DFT results

Compound	System	Functional	Remark	Nearest-neighbour distance d_NN of W (neighbour: S), charge +4 [Å]	Nearest-neighbour distance d_NN of W (neighbour: S), charge +3 [Å]	Nearest-neighbour distance d_NN of W (neighbour: S), charge +2 [Å]	Nearest-neighbour distance d_NN of W (neighbour: S), charge +1 [Å]	Nearest-neighbour distance d_NN of W (neighbour: S), charge 0 [Å]
1T-HfS₂	W interstitial defect (Wᵢ)	DD-RSH-CAM	this charge state isn't settled	2.44	2.48	2.49	2.49	2.49